Computed values

[r2SCAN] Ba2SrCaTe4 (P2/m): conduction-band effective mass = 0.37 m_e
[PBEsol] Ta₂LaBa₃O₉ (P-3m1, #164), antimony atom occupying a tantalum lattice site (Sb_{Ta}), substituted fraction x = 1/6 (remark: doubtful: the average over energy may be far from the value at the Fermi level itself, and can even change the other way): density of states within about 0.4 eV of the Fermi energy = 0.153 states/eV per atom
[rev-vdW-DF2] molybdenum oxytetrachloride (MoOCl₄) (I4, #79): cell parameter a = 8.312 angstrom, cell parameter along the c axis = 3.974 angstrom, crystallographic density Dx = 3.069 g cm⁻³, average nearest-neighbor distance = 2.106 angstrom, average distance from Cl to the nearest atom = 2.302 angstrom
[PBEsol] Pd6AgAlGa (Fmm2): density of states within about 0.4 eV of the Fermi energy = 0.376 states/eV per atom, arithmetic mean of the Voigt and Reuss shear moduli = 49.91 GPa, VRH-averaged elastic modulus E = 136.8 GPa, highest Gamma-point phonon wavenumber of the calculated cell = 274.8 cm⁻¹, E_mix (ref. Pd₆AgAl₂ and Pd₆AgGa₂, both Fmmm) = 0.222 meV atom⁻¹, Poisson's ratio (Voigt–Reuss–Hill average) = 0.371
[PBEsol] SrAu2P (I-4m2), (100) surface, 6.5 Å film: electron work function = 3.7 eV
[HSE06] RbCoBiCl6 (P312), (11-20) surface, 10.0 Å film: magnetic moment per atom = 0.3 μB per atom
[HISS] AgCaGe₂, (010)-oriented film, thickness ≈ 8 Å, indices referred to the ordered cell, Cd substituted for the outermost Ag: calculated energy gap = 0.0 eV
[r2SCAN] (1 0 0) BiCa₄Te₂Br surface (I4/mmm, #139), t_film = 15.7 Å: VBM depth below vacuum = 4.1 eV
[r2SCAN+SOC] L12 Ir₃V, tungsten atom occupying an iridium lattice site (W_{Ir}), substituted fraction x = 1/24 (remark: doubtful: it includes the strain energy of another functional's geometry): ΔE_sub = 0.7 eV
[r2SCAN] (0 1 0) ZnCd₂SeTe₂ surface (Cmc2₁, #36), t_film = 7.6 Å: surface formation energy = 0.3 J/m2
[r2SCAN] Al₂NbTi₅C₄ (P3m1, #156), neutral vacancy on the niobium sublattice (V_{Nb}), 48-site supercell: mean radial shift ⟨Δr⟩ of the defect's first neighbours (negative if inward) = 0.024 angstrom, maximum displacement of a host atom from its unrelaxed position = 0.057 angstrom
[vdW-DF2] (0 0 1) Pd₈Ir surface (I4/mmm, #139), t_film = 7.7 Å: electron work function = 5.6 eV